r²SCAN predicts that CaZrCo4P4 [P4/mmm] has an absorption cross section per unit volume of a small sphere in water from 400 to 700 nm of 16 μm²/μm³ and an absorption cross section per unit volume of a small sphere in water from 700 to 1350 nm of 5.9 μm²/μm³.

r²SCAN gives Ba₂InGa₃Sn₄ [P4̄m2, #115] a mean imaginary dielectric constant ε₂ due to interband transitions at wavelengths of 800 to 2500 nm of 23.

r²SCAN predicts that double perovskite barium holmium tantalate has an elastic stiffness constant C11 of 315 GPa, an elastic stiffness constant C12 of 75.9 GPa and an elastic stiffness constant C44 of 77.0 GPa.

r²SCAN gives Ce3ONSe2 [C2/m] a cerium 5d occupation number per atom of 1.4, a centre of gravity of the occupied Ce 5d states with respect to the top of the valence band of -3.99 eV, a cerium 4f occupation number per atom of 1.2, a centre of gravity of the occupied Ce 4f states with respect to the top of the valence band of -0.63 eV, an oxygen 2p occupation number per atom of 4.7 and a centre of gravity of the occupied O 2p states with respect to the top of the valence band of -4.87 eV.

r²SCAN gives Dy₃ReO₇ [C222₁, #20] a G-modulus of 82.3 GPa, a Young's modulus of elasticity of 211 GPa, a Poisson's ratio of 0.28, a calculated density of 9.04 g/cc, a bulk modulus of 156 GPa and a universal anisotropy index A^U of 0.23.

r²SCAN predicts that SrZn(CO₃)₂ [R3̄, #148] has a nearest-neighbour bond length d(C–O) of 1.29 Å, a nearest-neighbour bond length d(Zn–O) of 2.09 Å and a nearest-neighbour bond length d(Sr–O) of 2.53 Å.

r²SCAN gives NbRhPdCu [I4̄m2, #119] an elastic stiffness constant C11 of 276 GPa, an elastic stiffness constant C12 of 187 GPa, an elastic stiffness constant C13 of 191 GPa, an elastic stiffness constant C33 of 312 GPa, an elastic stiffness constant C44 of 105 GPa and an elastic stiffness constant C66 of 140 GPa.

r²SCAN gives CaBi₂O₄ [Fdd2, #43] a linear pressure coefficient of Eg of -38.2 meV/GPa, a calculated band gap volume deformation potential of 3.14 eV, a calculated direct-gap volume deformation potential aV of 2.37 eV and a bulk modulus of 82.3 GPa.

r²SCAN gives Zn6As5 [R-3c] a L* value of 72, a CIELAB red-green coordinate a* of -3, a color parameter b* of -5 and a chroma C* of 6.

r²SCAN gives Ca3Ag4Si2 [C2/m] a nearest-neighbour bond length d(Ag–Si) of 2.49 Å and a nearest-neighbour bond length d(Ca–Ag) of 3.11 Å.

r2SCAN+rVV10 predicts that PbCe₂Br₈ [C2/m, #12] has a lead 6s occupation number per atom of 2.0, a centre of gravity of the occupied Pb 6s states with respect to the top of the valence band of -7.41 eV, a lead 6p occupation number per atom of 1.4, a cerium 5d occupation number per atom of 1.6, a cerium 4f occupation number per atom of 1.2 and a centre of gravity of the occupied Ce 4f states with respect to the top of the valence band of -0.24 eV.

r2SCAN+rVV10 predicts that SrAu₂GeS₄ [I222, #23] has an energy above the convex hull of 25 meV per atom, an E_coh of 4.04 eV per atom, a calculated density of 6.00 g/cc and a formation energy per atom including spin-orbit coupling of -0.785 eV per atom.